Simulation summary

Calculations on an H atom (neighbours Ga at 1.61 Å (which has 3 O), Zn at 1.86 Å (3 O); nearest O at 2.76 and 2.81 Å) at an O vacancy holding two H (charge +2; as one H on metal and a hydroxyl; the missing O was bonded to 1 Ga and 3 Zn; nearest metals Ga at 1.8 Å, Zn at 1.9 Å, Zn at 2.5 Å, Ga at 3.2 Å and Zn at 3.2 Å) in amorphous Ga-Zn oxide (Ga:Zn = 1:5) with LAK on r2SCAN geometries (remark: such values missed their lab check, which had only other elements; a learned potential made the glass) yield a C_Q(²H) of 0.069 MHz and a quadrupolar asymmetry of 0.27. With LAK on r2SCAN geometries, we obtain for an H atom (neighbours Ga at 1.60 Å (which has 3 O); nearest O at 2.73 and 2.82 Å) at an O vacancy holding one H (charge +1; as H on metal; the missing O was bonded to 1 In, 1 Ga and 1 Zn; nearest metals Ga at 1.8 Å, Zn at 2.3 Å, In at 2.6 Å, Ga at 3.2 Å and Zn at 3.3 Å) in amorphous mixed oxide of indium, gallium and zinc in the atomic proportions 1:2:1 (remark: such values missed their lab check, which had only other elements; a learned potential made the glass) a C_Q(²H) of 0.068 MHz and a quadrupolar asymmetry of 0.02. Calculations on an H atom (of a hydroxyl; nearest O at 0.968 and 2.08 Å; its O has Ga at 1.86 Å (which has 4 O), Ga at 1.97 Å (5 O)) at interstitial H (charge -1; as a hydroxyl; nearest metals Ga at 2.4 Å, Ga at 2.4 Å, Ga at 2.9 Å, Ga at 3.3 Å and Ga at 3.4 Å) in amorphous Ga$_2$O$_3$ (a-Ga$_2$O$_3$) with DFT-r2SCAN (remark: such values missed their lab check, which had only other elements; a learned potential made the glass; metals trap two of the electrons; includes a lasting rearrangement of the glass) yield a C_Q(²H) of 0.286 MHz and a quadrupolar asymmetry of 0.08. Calculations on an H atom (of a hydroxyl; nearest O at 1.019 and 1.56 Å; its O has Zn at 2.06 Å (which has 4 O), In at 2.16 Å (5 O), In at 2.30 Å (6 O)) at interstitial H (charge +1; as a hydroxyl; nearest metals Zn at 2.3 Å, Zn at 2.4 Å, In at 2.6 Å, In at 2.8 Å and In at 2.9 Å) in non-crystalline In-Zn oxide of metal composition In:Zn = 1:3 with LAK on r2SCAN geometries (remark: such values missed their lab check, which had only other elements; a learned potential made the glass) yield a C_Q(²H) of 0.147 MHz and a quadrupolar asymmetry of 0.09. Calculations on an H atom (of a hydroxyl; nearest O at 1.022 and 1.50 Å; its O has Ga at 2.00 Å (which has 5 O), In at 2.14 Å (6 O)) at interstitial H (charge -1; as a hydroxyl; nearest metals In at 2.3 Å, Ga at 2.5 Å, Ga at 2.6 Å, Ga at 2.7 Å and Zn at 3.0 Å) in amorphous In-Ga-Zn oxide (In:Ga:Zn = 2:3:1) with DFT-r2SCAN (remark: such values missed their lab check, which had only other elements; a learned potential made the glass; metals trap two of the electrons, and in HSE06 such forms are almost never as stable as charge +1; includes a lasting rearrangement of the glass) yield a C_Q(²H) of 0.144 MHz and a quadrupolar asymmetry of 0.13. With HSE06 on r2SCAN geometries, we obtain for an H atom (neighbours Ga at 1.67 Å (which has 3 O), Ga at 1.71 Å (4 O); nearest O at 2.59 and 2.73 Å) at an O vacancy holding one H (charge +1; as H on metal; the missing O was bonded to 3 Ga; nearest metals Ga at 1.7 Å, Ga at 1.9 Å, Ga at 2.4 Å, Ga at 3.6 Å and Ga at 3.8 Å) in amorphous mixed oxide of indium, gallium and zinc in the atomic proportions 1:4:1 (remark: such values missed their lab check, which had only other elements; a learned potential made the glass) a C_Q(²H) of 0.082 MHz and a quadrupolar asymmetry of 0.24.